DFT results

DFT-r2SCAN run on triclinic YSn4Ta3O13 (#1) finished: ΔHf = -2.54 eV per atom
DFT-r2SCAN run on FeGa2Sn (P-4) finished: ΔHf = -0.01 eV per atom
r2SCAN+rVV10 run on YRhSe3 (C2/m), no spin finished: ΔHf = -1.29 eV per atom
r2SCAN+rVV10 run on triclinic In4Sn3O12 (#2), no spin finished: ΔHf = -1.90 eV per atom